Computed values

crystal; symmetry; case; theory; remark; result
Nb2VCN2; Amm2, #38; -; optPBE-vdW; -; volume 10.5 Å³ per atom
ordered CoSi0.75Ge1.25; P-43m, #215; -; r2SCAN; -; bulk modulus 150 GPa
Mg6CdO7; R-3m, #166; -; WC; -; volume 10.0 Å³ per atom
Ti3V3C4Si2; P3m1, #156; -; HSE06; -; density of states within about 0.4 eV of the Fermi level 0.281 states/eV per atom
1T-PdSe2; P-3m1; at 1 GPa; HSE06+D3(BJ); -; "density of states within about 0.2 eV of the Fermi level 0.303 states/eV per atom; mean Fermi velocity 5.631 10⁵ m/s"
Ba2V2Se2OF2; I4/mmm, #139; -; r2SCAN; not the ground state; "lattice constant a 4.286 Å; lattice constant c 19.00 Å; density 5.599 g/cm³; mean distance to the nearest neighbour 2.497 Å"
Mg3CuGa3Ge2; P-62m, #189; -; r2SCAN+SOC; -; volume 17.3 Å³ per atom
ScAg5Si; P4/mmm, #123; -; MACE-MPA-0 (machine-learned potential); -; "elastic constant C44 23.72 GPa; Poisson's ratio (Hill average) 0.369; longitudinal speed of sound in a polycrystal 3.658 km/s; transverse speed of sound in a polycrystal 1.669 km/s; elastic Debye temperature 211.2 K"
CuHg2As2O8; P-1; -; HSE06; doubtful: two programs disagree under PBEsol; "mean distance to the nearest neighbour 1.757 Å; lattice constant c 7.964 Å; mean distance from Hg to its 5 nearest neighbours 2.534 Å"
Mg2Sc2Cu; I4/mmm, #139; uniaxially strained by -1.5% along [100]; r2SCAN; -; density of states within about 0.2 eV of the Fermi level 0.665 states/eV per atom
MnFe2Al3; Cmmm, #65; -; r2SCAN; -; "lattice constant a 5.019 Å; lattice constant b 8.785 Å; lattice constant c 4.211 Å; density 4.428 g/cm³; mean distance to the nearest neighbour 2.518 Å; mean distance from Al to its 6 nearest neighbours 2.549 Å"
VPdNi; P-6m2, #187; -; optB86b-vdW; -; volume 12.8 Å³ per atom